Computed values

crystal; space group; system; functional; volume [Å³ per atom]
hexagonal Ta2MoN3; P-6m2, No. 187; -; DFT (PBE); 11
beta1-Cu3Al; Fm-3m, No. 225; P = 10 GPa; DFT (PBE); 12